DFT results

Compound & Space group & System & Method & Total spin magnetic moment of the cell [μB] & Largest atomic spin magnetic moment [μB] \\
\hline
orthorhombic MgO5TiZr & Cmc2_1, #36 & substitutional Sb on the Ti site, 1 out of 6 & DFT-PBEsol & 1 & 0.159 \\